Calculations on Pt2Ni2GeSi (space group #99) with r2SCAN-L yield an average DOS within approximately ±0.2 eV of the Fermi level of 0.138 states/eV per atom.